First-principles data

HISS predicts that tetragonal HfTe4 (space group P4/mcc) has a density of states within about 0.4 eV of the Fermi level of 0.112 states/eV per atom.
PBEsol gives Ge substituting for Ga in a sheet of GaAlSe3 (1 in 6) a lattice constant a of 3.663 Å, a lattice constant b of 12.87 Å, a height between the outermost atoms of 8.690 Å, a mean distance from the doped site to its 4 nearest neighbours of 2.536 Å and a change in area per atom of 0.231 %.
rev-vdW-DF2 gives an As_Ga center in GaTa2C MAX phase (space group P63/mmc) (site fraction 1/8) (remark: doubtful: it includes the strain energy of another functional's geometry) a substitution energy of 0.49 eV.
r2SCAN gives tetragonal ordered CoGa0.2Al0.8 (space group P4/mmm) a density of states within about 0.2 eV of the Fermi level of 0.442 states/eV per atom.
PBEsol gives a (100)-oriented film of Pd2V (ca. 12 Å thick, outermost palladium exchanged for copper) a density of states within about 0.2 eV of the Fermi level of 0.838 states/eV per atom.
HSE06 gives hexagonal Fe3Ti3AsP2 (space group P-62m) a computed band gap of 0.00 eV.
HSE06 gives the (110) surface of tetragonal ordered Si0.5Sn0.5 (space group P4322) (8.5 Å layer with hydrogen surface passivation) a computed smallest direct gap of 1.515 eV.
r2SCAN+D4 gives a Va_Cl (q = 0) center in triclinic Hg3As2Cl2 (space group P-1) (35-atom cell, μi = μi(pure element)) (remark: doubtful: it includes the strain energy of another functional's geometry) a defect formation energy of 2.74 eV.
HSE06 gives S substituting for O (4-fold site) in bridgmanite (MgSiO3) (space group Pnma) (1 in 24) a lattice constant a of 4.932 Å, a lattice constant b of 7.130 Å, a lattice constant c of 4.804 Å, a mean distance from the doped site to its 4 nearest neighbours of 2.189 Å and a change in volume per atom of 4.481 %.
HSE06 predicts that trigonal RuVBaO6 (space group P312) (remark: not the ground state) has a net moment of 0.33 μB per atom.
PBEsol predicts that the (010) surface of UTi2O6 (space group C2/m) (7.5 Å film) (remark: doubtful) has a density of states within about 0.2 eV of the Fermi level of 0.588 states/eV per atom and a spin polarisation near the Fermi level of 98.34 %.
AM05 gives rhombohedral RuCa3O6 (space group R-3) a largest spin moment on one atom of 1.270 μB.
r2SCAN predicts that a Va_Cu (q = 0) center (next to 4 Cu and 8 Pt) in tetragonal SnCu3Pt4 (space group I4/mmm) (32-atom supercell) has a mean outward shift of the defect site's first shell of neighbours of -0.027 Å and a largest shift of a host atom of 0.050 Å.
PBEsol predicts that tetragonal ordered Hf2Ni2AlSb0.5As0.5 (space group I-4) (remark: doubtful) has a mean electron mass of 0.54 electron masses.
r2SCAN+SOC predicts that a Li_Ga center in hexagonal GaNiHf (space group P-62m) (site fraction 1/9) has a density of states within about 0.4 eV of the Fermi level of 0.435 states/eV per atom.
HSE06 gives monoclinic ordered SrBiO2Br0.5Cl0.5 (space group Pm) an energy of formation of -2.05 eV per atom.
PBEsol predicts that the (100) surface of orthorhombic AlGa2Hf2 (space group Fdd2) (slab thickness = 4.7 Å) has a density of states within about 0.2 eV of the Fermi level of 0.770 states/eV per atom.
PBEsol gives the (110) surface of tetragonal AlCa2Sr (space group P4mm) (slab thickness = 8.2 Å) a work function of 2.95 eV.
MS0 predicts that an In_Mg center in orthorhombic AgMgBa (space group Pnma) (site fraction 1/8) (remark: doubtful: it includes the strain energy of another functional's geometry) has a substitution energy of -0.63 eV.
PBEsol gives orthorhombic ordered Mo0.5W0.5TlO4 (space group Immm) a density of states within about 0.4 eV of the Fermi level of 0.297 states/eV per atom and an energy of mixing from MoTlO4 and WTlO4 in the Cmmm structure of -7.303 meV/atom.
LDA predicts that a neutral Al-on-In antisite in InAl4P5 (space group I-4m2) (50-atom cell, from the pure elements) (remark: doubtful: it includes the strain energy of another functional's geometry) has a defect formation energy of -0.81 eV.
mBEEF gives monoclinic Fe2BaF8 (space group C2) a largest spin moment on one atom of 4.245 μB.
HSE06 gives the (010) surface of monoclinic Cd2Cs2SPo2 (space group C2/m) (slab thickness = 9.4 Å) a mean distance to the nearest neighbour of 2.894 Å, a distance between the film's outermost nuclei of 7.923 Å and a shortest distance between two atoms of 2.430 Å.
PBEsol gives the (010) surface of orthorhombic CoSe2 (slab thickness = 14.3 Å) a work function of 5.09 eV.